[PBEsol+SOC] Na2RuBr6 in R-3, on the lattice of Ag2RuBr6: magnetic moment = 0.22 μB/atom
[r²SCAN+rVV10] trigonal Hf₂SnV₂Se₁₀ in P-3m1, trigonal: density of electronic states g(E) within roughly 0.4 eV on either side of the Fermi level = 0.334 states/eV per atom, spin polarization near the Fermi level = 71.91 %, maximum local spin moment = 1.500 Bohr magnetons
[LDA] tetragonal K₂ZrF₄Br₂ in I4/mmm, tetragonal: formation enthalpy = -3.07 eV atom⁻¹
[r²SCAN+D3(BJ)] rhombohedral In₂AlGaSe₆ in R3m, rhombohedral, uniaxial strain ∥ [11-20]: +1.5%: directional harmonic mean hole mass ⟨1/m_h*⟩⁻¹ = 0.711 m0, E_strain = 1.423 meV atom⁻¹, applied uniaxial stress (σ > 0 for tension) = 1.210 GPa
[r²SCAN+rVV10] monoclinic Mo₂PtSe₆ in C2/m, monoclinic: formation enthalpy = -0.54 eV atom⁻¹
[HSE06] monoclinic Cr₃PtAu₄ in P2/m, monoclinic: density of electronic states g(E) within roughly 0.4 eV on either side of the Fermi level = 0.321 states/eV per atom, maximum local spin moment = 3.940 Bohr magnetons
[PBEsol] cubic Cs₂NaGaBr₆ in Fm-3m, cubic: arithmetic mean of the Voigt and Reuss shear moduli = 10.55 GPa, E_VRH = 26.75 GPa, second-order elastic constant C11 = 37.13 GPa, second-order elastic constant C12 = 10.26 GPa, second-order elastic constant C44 = 8.97 GPa
[HSE12s] hexagonal silicon(IV) sulfide (SiS₂) in P6₃22, hexagonal: calculated band-gap energy = 2.55 eV
[PET-OMat-S (machine-learned potential)] rhombohedral Co₃AgPd₂Sb₆ in R-3, rhombohedral: formation enthalpy = -0.20 eV atom⁻¹
[HSE06+D3(BJ)] monoclinic C₁₀H₁₆N₂O₃Te₄ in C2/c, monoclinic: average electron effective mass = 3.57 m0
[r2SCAN] trigonal NaCuCoTeSe in P3m1, trigonal: calculated band-gap energy = 0.00 eV
[rev-vdW-DF2] SbAs3Se6 in P21/m, +1.6% uniaxial strain along [100]: directional harmonic mean hole mass ⟨1/m_h*⟩⁻¹ = 0.528 m0, E_strain = 0.651 meV atom⁻¹, applied uniaxial stress (σ > 0 for tension) = 0.535 GPa